Computed values

Q: What does DD-PBE0 on HSE06 geometries give for a Hg-for-Al substitution (HgAl) in 2H-AlN (charge 0, spin 1/2, about C3v symmetry, nucleus: Al with 4 N at 1.89 to 1.90 Å, 2.78 Å from the atom with the most spin)?
A: The ²⁷Al quadrupolar coupling constant is 1.52 MHz and the local spin population from Voronoi analysis is -0.002 electrons.